{"formula": "HgZnS2", "sg": "Pna21", "case": "P-for-S substitution (site 1 of 2), 1 in 16", "xc": "r2SCAN meta-GGA", "substitution energy E_sub [eV]": 2.1}
{"formula": "Zn2Sn2PSb3", "sg": "C2", "case": "In-for-Sn substitution, 1 in 8", "xc": "r2SCAN meta-GGA", "lattice parameter along the a axis [Å]": 13.75, "b [Å]": 6.138, "lattice parameter c [Å]": 6.118, "average of the 4 shortest interatomic distances from the doping site [Å]": 2.755, "relative change in mean atomic volume [%]": -0.304}
{"formula": "MgCdZnSe3", "sg": "Imm2", "case": "(010) facet, 6.2 Å film", "xc": "SCAN+rVV10", "VBM depth below vacuum [eV]": 5.9}
{"formula": "Sr3Zn2Sn4", "sg": "C2/m", "case": "Ge-for-Sn substitution (3-fold site), 1 in 12", "xc": "PET-OMat-S (machine-learned potential)", "substitution energy E_sub [eV]": 0.2}